Calculated properties

When an H atom (neighbours Zn at 1.61 Å (which has 3 O), Zn at 1.76 Å (4 O); nearest O at 2.67 and 2.73 Å; H at 1.84 Å) at an O vacancy holding two H (charge +1; as two H on metals; the missing O was bonded to 2 In and 2 Zn; nearest metals Zn at 1.8 Å, Zn at 2.4 Å, In at 2.5 Å, In at 2.6 Å and Zn at 2.7 Å) in amorphous ternary oxide containing indium and zinc in a mole ratio of 1 to 3 is calculated with r2SCAN meta-GGA (remark: a learned potential made the glass; the structure isn't a minimum in HSE06; this form is never the stable one in HSE06), the net s spin on the atom (in its PAW sphere) is 0.043 electrons.